First-principles data

According to WC, TlSe-type InTlS2 has a CBM effective mass of 0.37 mₑ. At the PBEsol level, MnS (space group Cmc21) (-1.5% uniaxial strain along [100]) (remark: doubtful) shows a CBM effective mass of 1.29 mₑ.